First-principles data

| Compound | Space group | Theory | Calculated widest gap near the Fermi level [eV] | Calculated gap between filled and empty levels [eV] |
|---|---|---|---|---|
| BrCl5Li6 | P2/m | HSE06@PBE | 6.852 | 6.852 |